C-terminated 3C-SiC(111) covered with 1/3 ML each of H, NC and SiH₃ at +2.6% strain; our DFT code (r²SCAN); vacuum level relative to the conduction band minimum: 5.77 eV
H-terminated diamond (111); VASP (HSE06); vacuum level relative to the conduction band minimum: -1.45 eV